compound, symmetry, functional, CBM effective mass [mₑ]
Sr6Al4As5P3, P1, PBEsol, 0.64